Within PBEsol, Mg2PbSiPAs3 (P1) is found to have a bulk elastic modulus of 55 GPa.
Within MACE-MPA-0 (machine-learned potential), Sn2Zr6O (No. 164) is found to have a Hill-averaged shear modulus G_H of 45.49 GPa, a VRH-averaged elastic modulus E of 121.7 GPa, a C11 of 184.4 GPa, a C12 of 110.1 GPa, a C13 of 81.09 GPa and a C33 of 210.9 GPa.